First-principles data

MACE-MPA-0+D3(BJ) (machine-learned potential) gives monoclinic BaSrHfSe4 in Pm, #6 (remark: doubtful: the cell and its end members may not have kept one structure) a ΔH_mix relative to Ba2HfSe4 (P21/m) and Sr2HfSe4 (P21/m) of 12.57 meV/atom.